DFT results

r²SCAN gives a (10-14)-oriented surface of TlBO3 [R-3c, No. 167] (against: water) an ionization potential (semilocal DFT) of 7.20 eV and an EA (semi-local DFT) of 5.92 eV.
r2SCAN+rVV10 predicts that a (11-20)-oriented surface of RaPtO3 [P6_3mc, No. 186] (against: water) has an ionization potential (semilocal DFT) of 5.20 eV, an EA (semi-local DFT) of 2.91 eV, a height of the semi-local DFT conduction band edge above the water reduction level at pH 7 of 1.12 eV, a semilocal DFT driving force for water oxidation at pH 7 of -0.05 eV and a minimum band-edge margin for straddling the water redox potentials at neutral pH at the semi-local level of -0.05 eV.